Calculated properties

r2SCAN gives Ni2RhSb in I-4m2 an absorption of a small sphere in water (400 to 700 nm) of 20 μm²/μm³ and an absorption of a small sphere in water (700 to 1350 nm) of 4.7 μm²/μm³.
r2SCAN gives Y3AgZn8 in R3m an absorption of a small sphere in water (400 to 700 nm) of 17 μm²/μm³ and an absorption of a small sphere in water (700 to 1350 nm) of 4.3 μm²/μm³.
r2SCAN predicts that Ni3CuZn4 in I4/mmm has an absorption of a small sphere in water (400 to 700 nm) of 22 μm²/μm³ and an absorption of a small sphere in water (700 to 1350 nm) of 5.2 μm²/μm³.
r2SCAN+rVV10 predicts that CaSc4Sb5 in Immm has an absorption of a small sphere in water (400 to 700 nm) of 14 μm²/μm³ and an absorption of a small sphere in water (700 to 1350 nm) of 6.8 μm²/μm³.
r2SCAN gives Pd2Ga3 in P-3m1 an absorption of a small sphere in water (400 to 700 nm) of 14 μm²/μm³ and an absorption of a small sphere in water (700 to 1350 nm) of 6.6 μm²/μm³.
r2SCAN gives LaGaAl2 in Cmcm an absorption of a small sphere in water (400 to 700 nm) of 13 μm²/μm³ and an absorption of a small sphere in water (700 to 1350 nm) of 3.4 μm²/μm³.
r2SCAN gives Zr6CoPt2 in Amm2 an absorption of a small sphere in water (400 to 700 nm) of 14 μm²/μm³ and an absorption of a small sphere in water (700 to 1350 nm) of 4.5 μm²/μm³.
r2SCAN gives Ag3ZnGaAl in P21/m an absorption of a small sphere in water (400 to 700 nm) of 10 μm²/μm³ and an absorption of a small sphere in water (700 to 1350 nm) of 1.8 μm²/μm³.